First-principles data

formula, symmetry, system, functional, remark, Debye temperature ΘD from the average sound velocity [K], measured
NiPtSi4, P21212, -, PBEsol, -, 419.2, -
Ti, P6/mmm, -, r2SCAN, -, 500.3, "Ti (hcp, P63/mmc): Debye temperature = 420 K (determined near 4 K)"
Hf2Se3, C2/m, lattice parameters set to Hf2S3 values, r2SCAN, -, 309.5, -
Ga3In3P2Sb4, Cm, -, PET-OMAD-S (machine-learned potential), -, 226.8, -
HfTa2W8, C2/m, -, r2SCAN, -, 314.7, -
VNiBi, P63/mmc, -, SevenNet-0 (machine-learned potential), not the ground state, 156.4, -
ordered Ba0.75Ca0.25Se, P4/mmm, -, r2SCAN, -, 232.9, -
TaMn2Ga, Fm-3m, -, PBEsol, -, 426.9, -